{"compound": "AgBiW2O8", "space_group": "C2/m", "system": "gap: HSE06, wavelength: 589, thickness: 500", "method": "r²SCAN with spin-orbit coupling, by independent particles and with the shift to HSE06's gap, at 589 nm", "refractive index at 589 nm including spin-orbit coupling (for photon energies below the direct gap)": 2.38, "Δn at 589 nm (with SOC, for hν < direct Eg)": 0.135}
{"compound": "SnAs4O12", "space_group": "Pbcn", "system": "gap: HSE06, wavelength: 589, thickness: 500", "method": "r²SCAN with spin-orbit coupling, by independent particles and with the shift to HSE06's gap, at 589 nm", "refractive index at 589 nm including spin-orbit coupling (for photon energies below the direct gap)": 1.78, "Δn at 589 nm (with SOC, for hν < direct Eg)": 0.049}